Calculated properties

an O vacancy near the Si(001)/SiO$_2$ boundary (model no. 3) (0.1 Å into the amorphous SiO2 from interface 1, total charge +1, reaction: Si-H-Si → Si-Si + H on a nearby anion) was studied in HSE06 + transition-state theory with a kT/h prefactor (remark: one path at one site in one model; more than one step, with one saddle converged; not checked against measurements), where its lg(k$_f$/s⁻¹), ZPE-corrected, at 125 °C equals -9.4, its lg(k$_f$/s⁻¹), ZPE-corrected, at 400 °C equals 0.0, its log10 k_−1 (k_−1 in s⁻¹, reverse step, ZPE-corrected) at 125 °C equals 0.3 and its log10 k_−1 (k_−1 in s⁻¹, reverse step, ZPE-corrected) at 400 °C equals 5.7.